{"compound": "amorphous Ga-Zn oxide (Ga:Zn = 1:2)", "system": "O atom (neighbours Ga at 1.85 Å (which has 4 O), Zn at 1.97 Å (3 O), Zn at 2.06 Å (3 O), Zn at 2.09 Å (5 O); 2.75 Å from the defect) at an O vacancy (charge 0; the missing O was bonded to 1 Ga and 2 Zn; nearest metals Ga at 1.5 Å, Zn at 1.6 Å, Zn at 2.0 Å, Ga at 3.1 Å and Zn at 3.6 Å), 1 eV broadening, energy scale calibrated to ZnO's measured peak", "method": "r2SCAN with half a core hole", "remark": "such values missed their lab check; a learned potential made the glass", "onset of the O K-edge absorption (where the cross-section reaches 0.25 Mb) [eV]": 531.70, "centroid of the O K-edge absorption (over 528 to 548 eV) [eV]": 539.01, "peak energy of the O K-edge absorption (1st of 2 peaks) [eV]": 537.2, "peak energy of the O K-edge absorption (2nd of 2 peaks) [eV]": 542.2}
{"compound": "amorphous In-Ga-Zn oxide (In:Ga:Zn = 2:1:2)", "system": "O atom (neighbours Ga at 1.93 Å (which has 5 O), Zn at 2.00 Å (4 O), In at 2.10 Å (5 O)), defect-free, quenched sample 7, 1 eV broadening, energy scale calibrated to ZnO's measured peak", "method": "r2SCAN with half a core hole", "remark": "such values missed their lab check; a learned potential made the glass", "onset of the O K-edge absorption (where the cross-section reaches 0.25 Mb) [eV]": 531.44, "centroid of the O K-edge absorption (over 528 to 548 eV) [eV]": 538.82, "peak energy of the O K-edge absorption (1st of 3 peaks) [eV]": 534.9, "peak energy of the O K-edge absorption (2nd of 3 peaks) [eV]": 537.8, "peak energy of the O K-edge absorption (3rd of 3 peaks) [eV]": 540.3}
{"compound": "In-Ga-Zn oxide (amorphous, 1:2:1 metal atomic ratio)", "system": "O atom (of a hydroxyl; neighbours Zn at 2.06 Å (which has 4 O), In at 2.20 Å (6 O), In at 2.32 Å (6 O); H at 0.983 Å; 0.98 Å from the defect) at interstitial H (charge +1; as a hydroxyl; nearest metals Zn at 2.4 Å, Ga at 2.4 Å, In at 2.6 Å, In at 2.6 Å and In at 2.7 Å), 1 eV smearing, energy calibration from the experimental ZnO peak position", "method": "r2SCAN with a full core hole", "remark": "such values missed their lab check; a learned potential made the glass", "onset of the O K-edge absorption (where the cross-section reaches 0.25 Mb) [eV]": 533.86, "centroid of the O K-edge absorption (over 528 to 548 eV) [eV]": 539.04, "peak energy of the O K-edge absorption (1st of 2 peaks) [eV]": 536.3, "peak energy of the O K-edge absorption (2nd of 2 peaks) [eV]": 538.5}
{"compound": "amorphous ternary oxide containing indium and gallium in a mole ratio of 1 to 2", "system": "O atom (neighbours Ga at 1.84 Å (which has 4 O), Ga at 1.91 Å (4 O), Ga at 1.94 Å (3 O); 2.43 Å from the defect) at an O vacancy (charge 0; the missing O was bonded to 2 In and 1 Ga; nearest metals Ga at 1.4 Å, In at 2.1 Å, In at 2.5 Å, Ga at 2.9 Å and Ga at 3.3 Å), 1 eV smearing, energy calibration from the experimental ZnO peak position", "method": "r2SCAN with a full core hole", "remark": "such values missed their lab check; a learned potential made the glass", "onset of the O K-edge absorption (where the cross-section reaches 0.25 Mb) [eV]": 532.85, "centroid of the O K-edge absorption (over 528 to 548 eV) [eV]": 538.69, "peak energy of the O K-edge absorption (1st of 2 peaks) [eV]": 534.7, "peak energy of the O K-edge absorption (2nd of 2 peaks) [eV]": 537.5}
{"compound": "amorphous ternary oxide containing gallium and zinc in a mole ratio of 2 to 1", "system": "O atom (neighbours Ga at 1.85 Å (which has 5 O), Zn at 1.93 Å (4 O), Zn at 2.02 Å (4 O)), quenched structure 5, no defects, broadening of 1 eV, energy axis shifted so the ZnO peak matches experiment", "method": "LAK with a full core hole on r2SCAN geometries", "remark": "such values missed their lab check; a learned potential made the glass", "onset of the O K-edge absorption (where the cross-section reaches 0.25 Mb) [eV]": 531.98, "centroid of the O K-edge absorption (over 528 to 548 eV) [eV]": 538.43, "peak energy of the O K-edge absorption (1st of 3 peaks) [eV]": 534.1, "peak energy of the O K-edge absorption (2nd of 3 peaks) [eV]": 539.9, "peak energy of the O K-edge absorption (3rd of 3 peaks) [eV]": 543.4}
{"compound": "In-Ga-Zn oxide (amorphous, 10:1:1 metal atomic ratio)", "system": "O atom (of a hydroxyl; neighbours Zn at 2.00 Å (which has 5 O), In at 2.24 Å (6 O), In at 2.32 Å (6 O); H at 0.990 Å; 0.99 Å from the defect) at interstitial H (charge +1; as a hydroxyl; nearest metals Zn at 2.5 Å, In at 2.8 Å, In at 2.9 Å, In at 3.0 Å and In at 3.0 Å), 1 eV smearing, energy calibration from the experimental ZnO peak position", "method": "r2SCAN with half a core hole", "remark": "such values missed their lab check; a learned potential made the glass; the structure isn't a minimum in HSE06; includes a lasting rearrangement of the glass", "onset of the O K-edge absorption (where the cross-section reaches 0.25 Mb) [eV]": 533.28, "centroid of the O K-edge absorption (over 528 to 548 eV) [eV]": 540.06, "peak energy of the O K-edge absorption (1st of 2 peaks) [eV]": 535.0, "peak energy of the O K-edge absorption (2nd of 2 peaks) [eV]": 540.4}
{"compound": "amorphous In-Ga-Zn oxide (In:Ga:Zn = 4:1:1)", "system": "O atom (neighbours Ga at 1.92 Å (which has 4 O), In at 2.13 Å (6 O), In at 2.30 Å (6 O), In at 2.34 Å (6 O)), defect-free, quenched sample 6, 1 eV broadening, energy scale calibrated to ZnO's measured peak", "method": "LAK with a full core hole on r2SCAN geometries", "remark": "such values missed their lab check; a learned potential made the glass", "onset of the O K-edge absorption (where the cross-section reaches 0.25 Mb) [eV]": 532.00, "centroid of the O K-edge absorption (over 528 to 548 eV) [eV]": 538.34, "peak energy of the O K-edge absorption (1st of 2 peaks) [eV]": 533.9, "peak energy of the O K-edge absorption (2nd of 2 peaks) [eV]": 537.7}
{"compound": "amorphous ternary oxide containing indium and zinc in a mole ratio of 1 to 5", "system": "O atom (neighbours Zn at 2.01 Å (which has 4 O), Zn at 2.02 Å (4 O), In at 2.07 Å (4 O), Zn at 2.13 Å (5 O); 2.55 Å from the defect) at an O vacancy (charge 0; the missing O was bonded to 3 In and 2 Zn; nearest metals In at 1.5 Å, Zn at 2.2 Å, Zn at 2.3 Å, In at 2.6 Å and In at 2.6 Å), 1 eV smearing, energy calibration from the experimental ZnO peak position", "method": "r2SCAN with half a core hole", "remark": "such values missed their lab check; a learned potential made the glass", "onset of the O K-edge absorption (where the cross-section reaches 0.25 Mb) [eV]": 531.00, "centroid of the O K-edge absorption (over 528 to 548 eV) [eV]": 538.20, "peak energy of the O K-edge absorption (the only peak) [eV]": 536.6}
{"compound": "amorphous ternary oxide containing indium and gallium in a mole ratio of 3 to 1", "system": "O atom (neighbours In at 2.05 Å (which has 5 O), In at 2.06 Å (5 O), In at 2.10 Å (6 O)), quenched structure 7, no defects, broadening of 1 eV, energy axis shifted so the ZnO peak matches experiment", "method": "r2SCAN with a full core hole", "remark": "such values missed their lab check; a learned potential made the glass", "onset of the O K-edge absorption (where the cross-section reaches 0.25 Mb) [eV]": 531.21, "centroid of the O K-edge absorption (over 528 to 548 eV) [eV]": 538.44, "peak energy of the O K-edge absorption (1st of 4 peaks) [eV]": 533.0, "peak energy of the O K-edge absorption (2nd of 4 peaks) [eV]": 535.2, "peak energy of the O K-edge absorption (3rd of 4 peaks) [eV]": 540.7, "peak energy of the O K-edge absorption (4th of 4 peaks) [eV]": 545.4}
{"compound": "amorphous Ga-Zn oxide (Ga:Zn = 1:1)", "system": "O atom (neighbours Ga at 1.82 Å (which has 4 O), Ga at 1.90 Å (3 O), Zn at 1.96 Å (4 O); 3.5 Å from the defect) at an O vacancy (charge 0; the missing O was bonded to 3 Ga; nearest metals Ga at 1.5 Å, Ga at 1.9 Å, Ga at 2.1 Å, Zn at 3.2 Å and Zn at 3.6 Å), 1 eV broadening, energy scale calibrated to ZnO's measured peak", "method": "r2SCAN with half a core hole", "remark": "such values missed their lab check; a learned potential made the glass; includes a lasting rearrangement of the glass", "onset of the O K-edge absorption (where the cross-section reaches 0.25 Mb) [eV]": 532.17, "centroid of the O K-edge absorption (over 528 to 548 eV) [eV]": 539.07, "peak energy of the O K-edge absorption (the only peak) [eV]": 537.6}
{"compound": "In-Ga-Zn oxide (amorphous, 1:1:4 metal atomic ratio)", "system": "O atom (neighbours Zn at 1.94 Å (which has 4 O), Zn at 1.98 Å (4 O), Zn at 2.01 Å (4 O), Zn at 2.17 Å (5 O); 2.06 Å from the defect) at an O vacancy (charge +2; the missing O was bonded to 4 Zn; nearest metals Zn at 1.9 Å, Zn at 2.0 Å, Zn at 2.2 Å, Zn at 2.5 Å and Zn at 3.4 Å), 1 eV smearing, energy calibration from the experimental ZnO peak position", "method": "r2SCAN with half a core hole", "remark": "such values missed their lab check; a learned potential made the glass; includes a lasting rearrangement of the glass", "onset of the O K-edge absorption (where the cross-section reaches 0.25 Mb) [eV]": 531.13, "centroid of the O K-edge absorption (over 528 to 548 eV) [eV]": 538.78, "peak energy of the O K-edge absorption (1st of 2 peaks) [eV]": 535.4, "peak energy of the O K-edge absorption (2nd of 2 peaks) [eV]": 543.4}
{"compound": "amorphous ternary oxide containing indium and gallium in a mole ratio of 2 to 1", "system": "O atom (neighbours In at 2.12 Å (which has 6 O), In at 2.15 Å (3 O), In at 2.19 Å (6 O); 3.67 Å from the defect) at an O vacancy (charge 0; the missing O was bonded to 4 In; nearest metals In at 1.8 Å, In at 2.1 Å, In at 2.3 Å, In at 2.7 Å and Ga at 3.7 Å), 1 eV smearing, energy calibration from the experimental ZnO peak position", "method": "LAK with a full core hole on r2SCAN geometries", "remark": "such values missed their lab check; a learned potential made the glass", "onset of the O K-edge absorption (where the cross-section reaches 0.25 Mb) [eV]": 530.89, "centroid of the O K-edge absorption (over 528 to 548 eV) [eV]": 538.13, "peak energy of the O K-edge absorption (1st of 3 peaks) [eV]": 532.5, "peak energy of the O K-edge absorption (2nd of 3 peaks) [eV]": 537.7, "peak energy of the O K-edge absorption (3rd of 3 peaks) [eV]": 543.8}